baddeleyite-type HfO2, Lu–Lu complex (LuHf–LuHf), charge -1, spin 1/2, about C1 symmetry
functional: DD-PBE0 on HSE06 geometries
remark: this charge is never the stable one
total spin-up minus spin-down population of the Hf atoms: -0.02 electrons
total spin-up minus spin-down population of the Lu atoms: 0.00 electrons
total spin-up minus spin-down population of the O atoms: 1.02 electrons